Computed values

Q: What does DFT (r2SCAN) give for the point defect Mg_i in ScIrO4 (P2_1/c)?
A: The volume change on inserting one Mg atom is 8.7 Å³ and the change in total magnetic moment of the cell on adding one Mg atom is 1.92 Bohr magnetons.

Task: estimate the DFT (r2SCAN) result for Hg2Ge2As3P (C2).
Answer: net spin moment 0.00 μ_B/atom

Task: estimate the hybrid DFT (HSE06) result for BaCr2O4 (Pmmn).
Answer: theoretical energy gap 3.77 eV

Q: What does HSE06, as a correction to r²SCAN+rVV10 give for the (010) surface of Cs2SiAs2 (Ibam) (remark: about 0.5 eV less on a face of like energy)?
A: The ionization energy (HSE06) is 2.38 eV and the depth of the HSE06 conduction band minimum below the vacuum level is 0.60 eV.

Q: What does the study of adsorption in HSE06 (starting from r²SCAN's structures) give for the (01-15) surface of Ba3Sb2O8 (R-3m)?
A: The hydrogen adsorption energy calculated with the HSE06 hybrid functional is -0.17 eV.

Q: What does DFT (r2SCAN) give for LaTiSbO6 (P312)?
A: The shear modulus is 56.6 GPa and the Young's modulus E is 150 GPa.

Q: What does DFT (r2SCAN) give for the (211) surface of La3Ni3Sb4 (I-43d) (non-spin-polarized)?
A: The surface energy γ is 0.93 J m-2.

Task: estimate the r²SCAN+U result for Ca3HgFe12Ti16O48 (R3) (remark: the magnetic order is undecided).
Answer: largest site-resolved magnetic moment 3.43 Bohr magnetons, saturation magnetization 0.67 T and energy of the lowest non-ferromagnetic order relative to the ferromagnetic state 0.0 meV per magnetic atom

Q: What does hybrid DFT (HSE06) give for Ag2CuAsO4 (P1)?
A: The theoretical energy gap is 1.07 eV.

Task: estimate the DFT (r2SCAN) result for HfFeAl (Amm2).
Answer: E_f -0.39 eV per atom

Task: estimate the DFT (r2SCAN) result for the point defect Se_i in V2C (Pbcn).
Answer: volume change on inserting one Se atom 17.0 Å³ and change in total magnetic moment of the cell on adding one Se atom 0.00 Bohr magnetons

Q: What does DFT (r2SCAN) give for the (010) surface of MgCd2Se2S (Cc)?
A: The surface energy γ is 0.41 J m-2.

Q: What does DD-r²SCANH with spin-orbit coupling give for RhAsSe (P213)?
A: The Eg^dir − Eg (DD-r2SCANH) is 0.46 eV.

Task: estimate the DFT (r2SCAN) result for the (100) surface of LaNi2Cu2Al (Cmmm) (non-spin-polarized).
Answer: surface energy γ 1.40 J m-2

Q: What does DFT (r2SCAN) give for TiB (Pnma)?
A: The r2SCAN Ead(CO) is -3.863 eV.

Task: estimate the DFT (r2SCAN) result for the (131) surface of Sc5S6 (C2/m).
Answer: electron work function 3.14 eV